{"formula": "low-density a-InGaZnO4 (ρ = 5.53 g/cm³)", "case": "O atom (bonded to 2 Ga and 1 Zn; 2.89 Å from the defect) at interstitial H (charge -1; as H on metal; nearest metals Ga at 1.5 Å, Ga at 2.5 Å, Ga at 2.6 Å, Zn at 3.2 Å and Ga at 3.4 Å)", "xc": "HSE06 on r²SCAN geometries", "remark": "such values missed their lab check; a learned potential made the glass; usually not the lowest form at this charge; includes a lasting rearrangement of the glass", "¹⁷O QCC (C_Q) [MHz]": 6.34}